Computed values

1. the gas-phase reaction Hf(CH3O)(MeCp)2(CH3) + Si(O)(OSiH3)2 → Hf(OSi(OCH3)(OSiH3)2)(MeCp)2(CH3), second reactant: a molecular model of a silanone, which is an Si=O; surface modeled: silica: ωB97X-D3(BJ) r_Hf–O (broken bond, product geometry) 4.16 Å, Mayer bond order of the broken Hf-O bond in the product 0.00, Hf–O internuclear separation for the product's new bond 1.99 Å, Mayer bond order of the new Hf-O bond in the product 0.85, Si–O internuclear separation for the product's new bond 1.63 Å, Mayer bond order of the new Si-O bond in the product 1.21
2. TS1 (Hf(OH)$_{3}$-OHf(OH)$_{3}$ + HF, Hf–O cleavage, HfO$_{2}$ cluster model, aq.), 4 further explicit waters, etchant at 1 mol/L, a path on which the metal first binds the new group; at this point: Hf-F forms: B3LYP-D4/C-PCM Hf-O bond distance (bond to the leaving group) 2.136 Å, magnitude of the imaginary vibrational frequency 104 1/cm, d(Hf–F) of the forming bond 3.103 Å, angle between the forming bond and the leaving-group bond 80 °